Calculated properties

At the r²SCAN+D4 level, Cs2AuCuTe2 (C2/m) shows a CBM effective mass of 0.34 m_e.
At the MS1 level, CsAuSeS (P2/m, monoclinic) (4 + 4 superlattice) shows a CBM effective mass of 0.60 m_e.
At the DFT (PBEsol) level, La2AgAuO4 (P-1) (1 + 1 superlattice) shows a CBM effective mass of 0.55 m_e.
At the r2SCAN meta-GGA level, BSi₂As (I4̄2d, tetragonal) (remark: doubtful: the gap is so narrow that the bands may be inverted) shows a CBM effective mass of 0.29 m_e.
According to TASK, LiHg₂InSe₂S₂ (P4̄, tetragonal) (2 + 2 superlattice) has a CBM effective mass of 0.21 m_e.
At the DFT (PBEsol) level, ordered Mg₀.₅Cd₀.₅Se (I4̄2d, tetragonal) shows a CBM effective mass of 0.14 m_e.
According to HSE06 hybrid DFT, ScAlTe3 (Pmm2) (2 + 2 superlattice) has a CBM effective mass of 1.98 m_e.
According to optB88-vdW, YLuH₂ClI₃ (P3m1, trigonal) (1 + 1 superlattice) has a CBM effective mass of 1.14 m_e.